First-principles data

r2SCAN with spin–orbit coupling run on Cs2PbSn2Se4 [C2/m] finished: magnitude of the valence-band spin splitting = 0.00 meV, spin-splitting coefficient α_VB = 0.00 eV Å, conduction-band spin splitting Δ_c = 0.00 meV, spin-splitting parameter α of the conduction band = 0.00 eV Å
r2SCAN+U run on MnTaO4 [P2/c] finished: Ta quadrupolar coupling magnitude = 1521 MHz, maximum tantalum nuclear quadrupole resonance (NQR) frequency = 321 MHz